Computed values

needle-like SrHfSe3 (space group Pnma) / r2SCAN+rVV10 / electrons per atom (filled shells, Hf 5d) 2.7 / electrons per atom (filled shells, Se 4p) 4.9 / band centre from the valence band top (filled shells, Se 4p) -2.12 eV